compound  symmetry  case  theory  result
RuBi2O6  C2/m  -  r2SCAN  lattice parameter along the a axis 15.90 Å; cell length b 3.783 Å; c-axis lattice parameter 8.047 Å
In2Al2BAs5  R3m  neutral vacancy on the In sublattice (site 2 of 2), pure-element reservoirs, 40-atom supercell  PET-OMat-S (machine-learned potential)  ΔE_f 1.9 eV
RuRhCo2Ni  Cm  -  PBEsol  volume per atom 12 Å³/atom
ordered Ta0.5Nb0.5Co3  P4/mmm  -  r2SCAN  mean density of states in a window of roughly ±0.4 eV centred on E_F 0.845 states/eV per atom; ΔH_mix relative to TaCo3 (Pm-3m) and NbCo3 (Pm-3m) 0.231 meV/atom